Calculated properties

crystal & space group & case & theory & peak power factor with electrons at 300 K for 10 fs [μW/(cm K²)] & peak power factor with holes at 300 K for 10 fs [μW/(cm K²)] \\
\hline
rock salt LaP & Fm-3m, #225 & temperature: 300, doping: 20 & a relaxation time of 10 fs in r2SCAN with spin-orbit coupling & 7.8 & 12.3 \\
Li2HgSnTe4 & I-4, #82 & temperature: 300, doping: 20 & a relaxation time of 10 fs in r2SCAN with spin-orbit coupling & 7.2 & 6.7 \\
PtI2 & Pnnm, #58 & temperature: 300, doping: 18 & a relaxation time of 10 fs in r2SCAN & 63.0 & 27.7 \\
KZn4AsP2 & R-3m & temperature: 300, doping: 20 & a relaxation time of 10 fs in r2SCAN with spin-orbit coupling & 33.6 & 6.3 \\
Ca2AsI & R-3m, #166 & temperature: 300, doping: 19 & a relaxation time of 10 fs in r2SCAN with spin-orbit coupling & 10.7 & 4.2 \\